r²SCAN+U, scaled to measurement run on Cu₃Mg₂SbO₆ in R3̄c, No. 167 finished: photoluminescence (PL) emission energy of divalent manganese from r2SCAN with a Hubbard U correction = 1.61 eV